First-principles data

With GGA-PBEsol, we obtain for PbAl2ZrO6 in R32 an E_f of -2.64 eV atom⁻¹.
Calculations on alpha-GeS with PET-MAD-S 1.6 (machine-learned potential) (remark: doubtful: it includes the strain energy of another functional's geometry) yield an E_f of -0.26 eV atom⁻¹. As measured, it has a formation enthalpy of -0.358 eV/atom (orthorhombic).
With r2SCAN+D3(BJ), we obtain for a two-dimensional crystal of Sc4SeS5 an E_f of -2.00 eV atom⁻¹.
With LDA, we obtain for VSnSe4 in No. 164 (remark: doubtful: it includes the strain energy of another functional's geometry) an E_f of -0.42 eV atom⁻¹.
Calculations on CaYScO4 in No. 107 with GGA-PBE yield an E_f of -3.20 eV atom⁻¹.
Calculations on Ge7C in P3m1 with GGA-PBEsol yield an E_f of 0.34 eV atom⁻¹.
Calculations on W3MoO12 in No. 99 with GGA-PBEsol yield an E_f of -2.13 eV atom⁻¹.
With GGA-PBEsol, we obtain for In2GaAlS6 in No. 187 an E_f of -0.64 eV atom⁻¹.
Calculations on NbCo6Ge6 in No. 191 with RPBE (remark: doubtful: it includes the strain energy of another functional's geometry) yield an E_f of -0.17 eV atom⁻¹.
Calculations on MgZn2O3 in No. 156 (P3m1 chemical order, 17% hetero-pairs) with r²SCAN (remark: doubtful: it includes the strain energy of another functional's geometry) yield an E_f of -2.08 eV atom⁻¹.
Calculations on B4NAsSb2 in No. 160 with MACE-MPA-0 (machine-learned potential) yield an E_f of 0.50 eV atom⁻¹.
Calculations on Cd4Ni2Se3Te3 in No. 6 with SevenNet-l3i5 (machine-learned potential) yield an E_f of -0.33 eV atom⁻¹.
With r²SCAN, we obtain for Ga8P3As5 in No. 3 an E_f of -0.48 eV atom⁻¹.
With r2SCAN+rVV10, we obtain for Fe2W in P63/mmc (remark: doubtful: it includes the strain energy of another functional's geometry) an E_f of 0.21 eV atom⁻¹.
With GGA-PBEsol, we obtain for Co3NiGe4 in R3 (remark: doubtful: it includes the strain energy of another functional's geometry) an E_f of -0.28 eV atom⁻¹.
With MACE-MPA-0 (machine-learned potential), we obtain for BiSbS3 in No. 12 (remark: doubtful: it includes the strain energy of another functional's geometry) an E_f of -0.21 eV atom⁻¹.
Calculations on Sn3GeSi in R3m with GGA-PBE yield an E_f of 0.09 eV atom⁻¹.
With BLYP, we obtain for WN in No. 186 (remark: doubtful: it includes the strain energy of another functional's geometry) an E_f of -0.26 eV atom⁻¹. In experiments on WN (δ, WC-type, P-6m2), the formation enthalpy is -24.5 kJ/mol (298 K).
With MACE-MPA-0 (machine-learned potential), we obtain for MgLaYO4 in No. 107 an E_f of -3.26 eV atom⁻¹.
Calculations on In5NAs4 in No. 119 with vdW-DF yield an E_f of -0.11 eV atom⁻¹.
With GGA-PBE, we obtain for ErCoB4 in No. 55 an E_f of -0.62 eV atom⁻¹.
With MACE-MPA-0 (machine-learned potential), we obtain for TiPtSSe3 in No. 156 (remark: doubtful: it includes the strain energy of another functional's geometry) an E_f of -0.75 eV atom⁻¹.
Calculations on Pd8Ge3Si in No. 187 with WC (remark: doubtful: it includes the strain energy of another functional's geometry) yield an E_f of -0.45 eV atom⁻¹.
With r²SCAN, we obtain for Sn2WO5 in No. 12 (remark: doubtful: it includes the strain energy of another functional's geometry) an E_f of -1.80 eV atom⁻¹.